Task: estimate the DFT-r2SCAN result for a Zn atom (bonded to 4 O; 3.91 Å from the defect) at an O vacancy (charge +2; the missing O was bonded to 3 In and 1 Zn; nearest metals Zn at 2.1 Å, In at 2.5 Å, In at 2.6 Å, In at 2.8 Å and Zn at 3.1 Å) in a-In–Ga–Zn–O with cation ratio In:Ga:Zn = 5:1:3 (remark: such values missed their lab check; a learned potential made the glass; includes a lasting rearrangement of the glass).
Answer: C_Q(⁶⁷Zn) -21.8 MHz and quadrupolar asymmetry 0.80

Task: estimate the LAK on r2SCAN geometries result for a Zn atom (bonded to 5 O; to 4 O without the defect; 2.27 Å from the defect) at interstitial H (charge +1; as a hydroxyl; nearest metals Zn at 2.3 Å, Ga at 2.4 Å, In at 2.6 Å, Ga at 3.0 Å and In at 3.0 Å) in amorphous In-Ga-Zn oxide (In:Ga:Zn = 3:2:1) (remark: such values missed their lab check; a learned potential made the glass).
Answer: C_Q(⁶⁷Zn) -11.9 MHz